CoFe4Cr (#216) by r2SCAN+rVV10 -> DOS near EF (about ±0.2 eV) 0.929 states/eV per atom, near-EF spin polarization 82.72 %, maximum spin magnetic moment on a single atom 2.939 Bohr magnetons
Zn5MgSe6 (#25) by GGA-PBEsol -> computed smallest valence-to-conduction band gap at the same k-point 1.390 eV
GeSi3C3Sn (#8) by GGA-PBEsol -> average volume per atom 13.8 Å³ per atom
GaAlTe2 (P-6m2) by PET-OMAD-S+D3(BJ) (machine-learned potential) -> lowest ω_opt(Γ) (< 0 if imaginary) 21.32 cm⁻¹